Calculated properties

Compound, Space group, System, Method, Remark, Result
Nb3B4, Immm, -, TASK, not checked against measurements, a-axis ρ₀λ figure of merit in the constant-mean-free-path approximation 8.81 ×10⁻¹⁶ Ω m²; b-axis ρ₀λ figure of merit in the constant-mean-free-path approximation 11.0 ×10⁻¹⁶ Ω m²; ρλ along the c axis at constant λ 12.6 ×10⁻¹⁶ Ω m²; ρλ averaged over directions at constant λ 10.6 ×10⁻¹⁶ Ω m²
(110)-oriented In0.5Ga0.5As with a clean surface, -, "etch step (*As)2(*AsBr)InBr → the surface without it + InBr(g) (InBr leaving; once the site has reacted with 1 Br2), 1.46 nm² surface cell", RPBE//r2SCAN+rVV10, not checked against measurements; it's only for a move to another site; the alloy is an ordered stand-in, "ΔE to the adsorbed final state, prior to desorption 0.84 eV"
amorphous In-Ga-Zn oxide (In:Ga:Zn = 1:2:1), -, "Ga atom (bonded to 4 O; 1.93 Å from the defect) at an O vacancy (charge +2; the missing O was bonded to 1 In, 1 Ga and 1 Zn; nearest metals Ga at 1.9 Å, Zn at 2.1 Å, In at 3.0 Å, In at 3.1 Å and In at 3.4 Å)", r²SCAN, "not checked against measurements; a learned potential made the glass; the structure isn't a minimum in HSE06; includes a lasting rearrangement of the glass; without the cell's charged background, about 0.2 eV higher per unit of positive charge; with the core hole its sign may differ", "ΔE_B(Ga 1s, initial state) with respect to the pristine-film Ga average 0.79 eV; defect-induced initial-state shift in the Ga 1s binding energy of the same atom 0.58 eV"
interstitial H near the interface of pseudomorphic Ge on Si(001), -, "6.8 Å into the Si from interface 1, bonded to 2 Si at charge +1, bonded to 1 Si at charge -1", r²SCAN, one site in one model; shallow levels aren't counted, single stable charge state over the full range of E_F in the Ge gap -1 e
gas-phase protolysis Co(EtCp)2 + N2H4 → Co(NH2NH)(EtCp) + EtCpH, -, EtCpH: 1-ethylcyclopentadiene, ωB97M-V//ωB97X-D3(BJ), -, Eckart tunnelling correction κ for the highest-energy TS at 100 °C 1.2; Eckart tunnelling correction κ for the highest-energy TS at 200 °C 1.1; Eckart tunnelling correction κ for the highest-energy TS at 300 °C 1.1; Eckart tunnelling correction κ for the highest-energy TS at 400 °C 1.1
amorphous Ga2O3, -, "O atom (neighbours Ga at 1.91 Å (which has 4 O), Ga at 1.93 Å (5 O), Ga at 2.24 Å (5 O), Ga at 2.27 Å (5 O); 1.55 Å from the defect) at an O vacancy (charge +2; the missing O was bonded to 3 Ga; nearest metals Ga at 1.7 Å, Ga at 2.0 Å, Ga at 2.8 Å, Ga at 3.3 Å and Ga at 3.3 Å)", r2SCAN with a full core hole, such values missed their lab check; a learned potential made the glass; includes a lasting rearrangement of the glass, "ΔE_onset (O K-edge XAS, relative to the same atom without the defect) -0.71 eV; centre-of-gravity shift of the O K-edge absorption spectrum with respect to the same atom in the defect-free cell -1.09 eV"
3C polytype of SiC (F-43m) with thallium substituting for 6.25% of the carbon at a dopant density of 3.0×10²¹ cm⁻³, -, "ordered neutral dopants, r2SCAN lattice parameters of the pristine host, site symmetry -43m", r²SCAN, not checked against measurements, average distance from Tl to its nearest neighbors 2.307 Å; Tl off-centering distance 0.00 Å; average first-nearest-neighbor (1NN) distance at the host site prior to substitution 1.887 Å
non-crystalline In–Ga–Zn oxide with [In]:[Ga]:[Zn] = 4:1:1, -, "Ga atom (bonded to 4 O; 2.78 Å from the defect) at interstitial H (charge -1; as H on metal; nearest metals Zn at 1.7 Å, In at 1.8 Å, Ga at 2.8 Å, In at 3.3 Å and In at 3.4 Å)", r²SCAN, "not checked against measurements; a learned potential made the glass; usually not the lowest form at this charge; without the cell's charged background, about 0.2 eV higher per unit of positive charge; with the core hole its sign may differ", "ΔE_B(Ga 1s, initial state) with respect to the pristine-film Ga average -0.35 eV; defect-induced initial-state shift in the Ga 1s binding energy of the same atom 0.00 eV"
H-Ge(111) surface with each top Ge atom singly terminated, -, "etch step (*Ge)GeH(OH)2 → *GeH + Ge(OH)2(g) (Ge(OH)2 leaving), 1.25 nm² surface cell", r2SCAN+rVV10, "its k-points omit Γ, so the gap may be too wide", "highest occupied level of the slab relative to the vacuum level before reaction -4.74 eV; energy of the lowest unoccupied state of the initial slab, referenced to vacuum -3.25 eV; vacuum-referenced energy of the slab's highest occupied state after reaction and desorption of any volatile product -4.69 eV"
bare rutile TiO2(110), -, "ordered monolayer of the phosphonic acid C10H6F17O3P (R-PO(OH)2 → RPO3H* + H*, R = 1H,1H,2H,2H-perfluorodecyl, H* on a surface anion), 2.61 molecules per nm², 1 per cell", r2SCAN+rVV10 on rev-vdW-DF2 geometries, this kind of calculation missed its lab check; sensitive to the slab's thickness; such changes were mostly too negative, "surface-dipole contribution to the work function change on coating (vacuum-level step, no band bending) 0.27 eV"
the transition state of the gas-phase oxidative addition Mo(EtCp)2 + CH3CH2I → Mo(C2H5)(EtCp)2I, -, singlet path, ωB97X-D3(BJ), -, imaginary frequency ν‡ (absolute value) 370 cm⁻¹; internuclear distance R(Mo–H) of the additional bond between the two reactant fragments 1.77 Å; Mo–H Mayer BO (additional inter-reactant bond) 0.34; Hirshfeld partial charge summed over the first reactant's atoms 0.20 e
(111)-oriented Si slab terminated with one H per top atom and then given 2.6 I-for-H substitutions per nm², -, "recoil ejection of I from the surface, momentum imparted along the outward normal to the topmost atom, I, held to the surface by 1 I-Si bond, 1.15 nm² surface cell at 0 K", r²SCAN, -, pre-recoil I–Si bond distance between the kicked species and the surface 2.48 Å; atoms-in-molecules (AIM) charge on the kicked I before the impulse -0.52 e
bare Mo(110), -, "one impact of a neutral 25 eV Ar atom, incident along the normal, aimed at a point 0.1 Å from the highest Mo atom, on a line that passes 0.10 Å from Mo at the top and 1.47 Å from Mo 2.1 Å below the top, slab at 0 K", r2SCAN molecular dynamics, "one trajectory, not a mean", final E_k(remaining atoms) at t = 367 fs 4.45 eV; final potential energy gain after 367 fs 8.70 eV; accumulated damping loss E_damp to the surrounding solid at the last time step (t = 367 fs) 5.66 eV
amorphous Ga-Zn oxide (Ga:Zn = 1:2), -, "O atom (neighbours Zn at 1.86 Å (which has 2 O), Zn at 1.90 Å (4 O), Zn at 2.05 Å (4 O), Zn at 2.10 Å (4 O); 2.67 Å from the defect) at an O vacancy (charge 0; the missing O was bonded to 1 Ga and 3 Zn; nearest metals Zn at 1.4 Å, Ga at 1.7 Å, Zn at 2.5 Å, Zn at 2.7 Å and Zn at 2.8 Å), 1 eV broadening, energy scale calibrated to ZnO's measured peak", LAK with a full core hole on r2SCAN geometries, such values missed their lab check; a learned potential made the glass, photon energy at which the O K-edge absorption cross section first reaches 0.25 Mb 531.77 eV; center of gravity of the O K-edge absorption from 528 to 548 eV 538.65 eV; O K-edge NEXAFS peak position (1st of 3) 534.5 eV; O K-edge XAS peak position (peak 2 of 3) 536.5 eV; O K-edge XANES peak position (peak 3 of 3) 545.1 eV
Rh growth on Rh(211) by thermal ALD with cyclopentadienylrhodium dicarbonyl followed by O2 and then H2, -, "doses: 10 Pa for 2 s then 100 Pa for 10 s then 100 Pa for 10 s, with 5 s purges", a mean-field microkinetic model on r2SCAN+rVV10//rev-vdW-DF2 (worse than guessing on published processes), "this model missed its lab check; every site acts as a step edge in the model; the precursor already loosens a ligand as it lands; the model has no sink for the precursor's carbon, so any that stays limits growth; saturation is unsure, as dense layers rebuild the surface; the slab's lower magnetic state isn't used; no growth of Rh, with solid C favoured; that may be false, as this functional puts deposition too far uphill", net growth per cycle (GPC) of Rh at 100 °C 0.00 atoms/nm²
"single Sb adatom on bare CoSi2(111), ending in a Si-Co-Si trilayer", -, -, rev-vdW-DF2, not checked against measurements, "adatom adsorption energy, E_ads = E(slab+atom) − E(slab) − E(atom) -3.863 eV"